DFT results

formula  space group  functional  result
Sr5CaAl2O8F2  Fmm2  HSE06  computed band gap 6.00 eV
L12 YPt3  Pm-3m  r2SCAN  net magnetic moment μ 0.00 μB per atom